1. rhombohedral Rb4PbBr6 (space group R-3c, rhombohedral): r2SCAN+rVV10 crystallographic density Dx 4.15 g cm⁻³, energy above the lowest-energy combination of other phases -7 meV per atom, energy of cohesion 3.14 eV per atom
2. Sc2PdPt2 (space group Ama2): DFT-r2SCAN cell volume per atom 17.1 Å^3/atom
3. Li2ZnGeO4 (space group Pc): an optimally tuned hybrid (PBE-based, with a spin-orbit correction) min. direct gap minus Eg (optimally tuned hybrid DFT) 0.00 eV
4. monoclinic NaSbS2 (space group C2/m, monoclinic): DFT-r2SCAN crystallographic density Dx 3.67 g cm⁻³, energy above the lowest-energy combination of other phases 27 meV per atom, energy of cohesion 3.16 eV per atom; vs experimental value: NaSbS2 (β, NaCl type, high-temperature modification, Fm-3m): density = 3.54 g/cm³ (directly measured, not X-ray density)
5. hexagonal NbCo3B2 (space group P6/mmm, hexagonal): DFT-r2SCAN ΔEf -0.32 eV per atom
6. tetragonal Mn4GeS2 (space group I4/mmm, tetragonal): DFT-r2SCAN crystallographic density Dx 4.36 g cm⁻³, energy above the lowest-energy combination of other phases 81 meV per atom, energy of cohesion 3.88 eV per atom
7. triclinic Cu2Zn3(SO4)2(OH)6·4H2O (space group P-1, triclinic): r2SCAN+rVV10 crystallographic density Dx 3.28 g cm⁻³, energy above the lowest-energy combination of other phases 2 meV per atom, energy of cohesion 3.91 eV per atom
8. cubic RbKBr2 (space group Fm-3m, cubic): an optimally tuned hybrid (PBE-based, with a spin-orbit correction) min. direct gap minus Eg (optimally tuned hybrid DFT) 0.08 eV
9. rhombohedral CuCrF6 (space group R32, rhombohedral): r2SCAN+U cell volume per atom 11.2 Å^3/atom
10. monoclinic Lu4IrAu3 (space group Pm, monoclinic), nonmagnetic calculation: DFT-r2SCAN incompressibility 106 GPa
11. tetragonal Ba2SiP4 (space group I-42d, tetragonal): LAK crystallographic density Dx 3.78 g cm⁻³, energy above the lowest-energy combination of other phases -31 meV per atom
12. monoclinic Y2BrCl2 (space group C2/m, monoclinic): HSEsol calculated direct band gap 1.30 eV, crystallographic density Dx 4.15 g cm⁻³, energy above the lowest-energy combination of other phases 10 meV per atom
13. stannite-type Cu2CoGeS4: DFT-HSE06 calculated direct band gap 1.92 eV
14. tetragonal NaMgSb (space group P4/nmm, tetragonal): an optimally tuned hybrid with spin-orbit coupling calculated electronic band gap 1.68 eV
15. monoclinic Cs2AsBrCl4 (space group Cm, monoclinic): DFT-HSE06 calculated direct band gap 4.15 eV
16. ScCrC2 (space group P63/mmc), no spin: DFT-r2SCAN crystallographic density Dx 4.91 g cm⁻³, energy of cohesion 6.05 eV per atom, density of states at the Fermi energy 0.425 per eV per atom
17. tetragonal Ba2CrPaO6 (space group P4/mbm, tetragonal), compare: structure: PBEsol against the same structure E − E_ref (PBEsol, ref: lower-energy structure in the trial report) 43 meV per atom
18. monoclinic CsSb3F10 (space group C2/m, monoclinic): r2SCAN+rVV10 magnetic moment 0.00 μ_B/atom
19. rhombohedral KNaSc2Te4 (space group R-3m, rhombohedral): DFT-r2SCAN ε_elec from r2SCAN 7.53
20. Na3LaBi2 (space group I-42d): r2SCAN+rVV10 crystallographic density Dx 4.85 g cm⁻³, energy above the lowest-energy combination of other phases 97 meV per atom, energy of cohesion 2.79 eV per atom
21. ZrTaN2 (space group P63/mmc): DFT-r2SCAN crystallographic density Dx 11.09 g cm⁻³, density of states at the Fermi energy 0.446 per eV per atom
22. tetragonal ZnRu2O6 (space group P4_2/mnm, tetragonal): DFT-r2SCAN cell volume per atom 10.6 Å^3/atom
23. tetragonal SrMnBiF (space group P4/nmm, tetragonal): DFT-r2SCAN cell volume per atom 23.1 Å^3/atom
24. ScHfAl (space group P63/mmc): the learned potential PET-MAD energy above this phase of the most stable alternative polymorph from a structure search 19 meV per atom